* gas-phase ion-pair formation e⁻ + SiEtF3 → SiEtF2⁺ + F⁻ + e⁻: ωB97M-V//ωB97X-D3(BJ) (remark: not checked against measurements) Eth (thermochemical, 0 K) 11.09 eV
* ionizing electron–Se(CF3) collision yielding CF3⁺ + Se + 2e in the gas phase: CCSD(T)//ωB97X-D3(BJ) (remark: not checked against measurements) Eth (thermochemical, 0 K) 11.61 eV
* the gas-phase dissociative ionization e⁻ + SnCl4(NH3) → SnCl3(NH3)⁺ + Cl + 2 e⁻: r2SCAN-D4//ωB97X-D3(BJ) (remark: not checked against measurements) Eth (thermochemical, 0 K) 10.47 eV
* the gas-phase ion-pair formation e⁻ + SiCl2(SMe) → SiCl2⁺ + SMe⁻ + e⁻: ωB97M-V//ωB97X-D3(BJ) (remark: not checked against measurements) Eth (thermochemical, 0 K) 9.59 eV
* gas-phase dissociative ionization e⁻ + BCl3(NCMe) → BCl2(NCMe)⁺ + Cl + 2 e⁻, NCMe: acetonitrile: CCSD(T)//ωB97X-D3(BJ) (remark: not checked against measurements) Eth (thermochemical, 0 K) 10.05 eV
* dissociative electron ionisation of an isolated GaF(NH2) molecule giving neutral Ga(NH2), F⁺ and 2 outgoing electrons: B2GP-PLYP-D3(BJ)//ωB97X-D3(BJ) (remark: not checked against measurements) Eth (thermochemical, 0 K) 20.88 eV
* gas-phase dissociative electron attachment e⁻ + SiMe(SH) → SiMe + SH⁻: CCSD(T)//ωB97X-D3(BJ) (remark: not checked against measurements) Eth (thermochemical, 0 K) 1.52 eV
* gas-phase electron–WOBr4 collision process yielding the WBr4⁺ fragment ion, a neutral O atom and 2 free electrons: CCSD(T)//ωB97X-D3(BJ) (remark: not checked against measurements; some of this molecule's thresholds have a large triples correction) Eth (thermochemical, 0 K) 13.79 eV
* gas-phase ion-pair dissociation e⁻ + SeO2Cl → SeOCl⁺ + O⁻ + e⁻: PBE0-D3(BJ)//ωB97X-D3(BJ) (remark: not checked against measurements) Eth (thermochemical, 0 K) 10.65 eV
* gas-phase dissociative electron attachment e⁻ + ZnCpEt → ZnEt⁻ + Cp: r2SCAN-D4//ωB97X-D3(BJ) (remark: not checked against measurements) Eth (thermochemical, 0 K) 2.20 eV
* gas-phase dissociative electron attachment e⁻ + ZrCl3(OSiMe3) → ZrCl3 + OSiMe3⁻: PBE0-D3(BJ)//ωB97X-D3(BJ) (remark: not checked against measurements) Eth (thermochemical, 0 K) 2.92 eV
* gas-phase ion-pair formation e⁻ + TiCl4(NMe3) → TiCl3(NMe3)⁺ + Cl⁻ + e⁻: PBE0-D3(BJ)//ωB97X-D3(BJ) (remark: not checked against measurements) Eth (thermochemical, 0 K) 6.45 eV
* dissociative ionization of gaseous Mo(C6H6) by electron impact yielding Mo⁺ + C6H6 + 2 e⁻: B2GP-PLYP-D3(BJ)//ωB97X-D3(BJ) (remark: not checked against measurements) Eth (thermochemical, 0 K) 8.52 eV
* gas-phase ion-pair dissociation e⁻ + RuH2F2 → RuHF2⁺ + H⁻ + e⁻: B2GP-PLYP-D3(BJ)//ωB97X-D3(BJ) (remark: not checked against measurements) Eth (thermochemical, 0 K) 12.41 eV
* gas-phase dissociative electron attachment e⁻ + Si(OMe)4 → Si(OMe)3⁻ + OCH3: PBE0-D3(BJ)//ωB97X-D3(BJ) (remark: not checked against measurements) Eth (thermochemical, 0 K) 3.71 eV
* gas-phase dissociative electron attachment e⁻ + Ru(PhEt)(C4H6) → Ru(C4H6)⁻ + PhEt, PhEt: ethylbenzene, ligand: butadiene: PBE0-D3(BJ)//ωB97X-D3(BJ) (remark: not checked against measurements) Eth (thermochemical, 0 K) 2.70 eV